{"formula": "AlI3 adsorbed on Mo(111)", "xc": "RPBE//rev-vdW-DF2", "remark": "the same calculation in rev-vdW-DF2 missed its lab check", "adsorption energy (negative if bound) [eV]": -3.38, "formation energy (against Al(s), HI(g) and H2(g)) [eV]": -6.05}
{"formula": "gaseous WCl3Br", "case": "name: bromotrichlorotungsten", "xc": "ωB97M-V without VV10//ωB97X-D3(BJ)", "remark": "not checked against measurements", "mean static electronic polarizability [Å³]": 16.5}